At the ωB97X-D3(BJ) level, gaseous WCl4(OiPr)2⁻ (doublet, anion of: tetrachlorodiisopropoxotungsten) shows a shortest W-Cl distance (center to ligand) of 2.359 Å, a longest W-Cl distance (center to ligand) of 2.435 Å, a W-O distance (center to ligand) of 1.840 Å, a smallest Cl-W-Cl angle of 89 degrees, a largest Cl-W-Cl angle of 179 degrees and a smallest Cl-W-O angle of 85 degrees.